Computed values

hydroxylated α-cristobalite SiO2(101) (single silanols, 4.9 OH/nm²), band of the symmetric Ga-O stretch of OH bonded to Ga (mixed with the Ga-O stretch of O bonded to Ga and Si; one mode per cell) at the reacting site before the step Ga-O-H* + HfCl4 → Ga-O-HfCl3* + HCl (earlier: GaMe3 binds at O-H and loses Me as CH4, then H2O replaces the grafted group's Me with OH, releasing CH4 (twice)), lateral cell size 1.6 nm²
functional: r2SCAN+rVV10
remark: such values missed their lab check in r2SCAN+rVV10; less sure, as it couples to atoms that were held
ω_harm: 593 cm-1